formula; symmetry; method; result
ThAu2BaO4; No. 12; HSE06; formation energy -2.18 eV atom⁻¹
Al4Pt4Tm3; No. 71; PBE; "density ρ 11.18 g cm⁻³; E_hull (compound itself excluded from the hull) 17 meV/atom; total DOS at the Fermi energy 0.61 per eV per atom"
GaCu2Mg; No. 225; PBE; "density ρ 6.41 g cm⁻³; E_hull (compound itself excluded from the hull) 43 meV/atom; cohesive energy of the solid 2.93 eV atom⁻¹; total DOS at the Fermi energy 0.21 per eV per atom"
magnesium manganese(III) oxide (MgMn2O4); No. 91; r2SCAN; formation energy -2.36 eV atom⁻¹